Simulation summary

Within r2SCAN, Hf2NbC3 in P-3m1 is found to have an enthalpy of formation of -0.95 eV atom⁻¹.